Computed values

- nickel carbide (Ni3C) (R-3c): r2SCAN wavelength (dip in reflectance) 440 nm, reflectance (dip in reflectance) 42 %
- Ca2Cu3Al2 (C2/m): r2SCAN interband ε2 (3 eV) 7.1, interband ε2 (5 eV) 5.1
- Ca3SbN (P6_3/mmc): r2SCAN shifted to the HSE06 gap calculated onset above band gap 0.30 eV, onset of direct absorption at 10 per μm 2.40 eV, direct absorption at 589 nm 8.8 per μm, efficiency of an ideal solar cell 0.5 μm thick by direct absorption 23.5 %
- La4PtTeSe2 (P2/m): r2SCAN+rVV10 mean Bader basin volume (La) 23.4 Å³, mean Bader basin volume (Pt) 36.5 Å³, mean Bader basin volume (Te) 39.6 Å³, mean Bader basin volume (Se) 33.8 Å³
- C14 FeBe2 (P63/mmc): r2SCAN interband ε2 (0.5 eV) 47, interband ε2 (0.75 eV) 44, interband ε2 (1 eV) 37, interband ε2 (1.25 eV) 30, interband ε2 (1.5 eV) 24, interband ε2 (2 eV) 22
- Ag3In4 (P-3): r2SCAN mean Bader charge (Ag) -0.36 e, mean Bader charge (In) 0.27 e
- SnSb2F8 (C2/m): r2SCAN+rVV10 distance to the next valence band 0.29 eV
- Ca3P4O13 (C2/c): r2SCAN energy above hull 26 meV/atom, cohesive energy 5.69 eV/atom, density 3.03 g/cm³
- TlCrBr2F (P4/mmm): r2SCAN+U+rVV10 sizes of spin moments (with spin-orbit coupling, Cr) 3.06 μB
- Ba2Ir3O10 (C2/m): r2SCAN bulk modulus 131 GPa
- Pu3Al (Pm-3m): r2SCAN calculated band gap 0.00 eV
- Zr2Ni3In5 (Cmc2_1): r2SCAN resistivity times mean free path along worst axis 128 ×10⁻¹⁶ Ω m²
- NbCoP (P2_1/m): r2SCAN states at the Fermi level 0.61 per eV per atom
- Sc4NiZnGa2 (R-3m): r2SCAN bulk modulus 93 GPa
- gadolinium chromate(V) (GdCrO4) (I4_122): r2SCAN+U other spins edge below the valence band top 2.14 eV, other spins edge above the conduction band bottom 0.67 eV
- K2LiAgF6 (Fm-3m): r2SCAN shifted to the HSE06 gap refractive index at long wavelengths 1.67, electronic permittivity 2.80, refractive index at 589 nm 1.75, Abbe number 7.9, onset of direct absorption at 1 per μm 2.86 eV, calculated onset above band gap 0.18 eV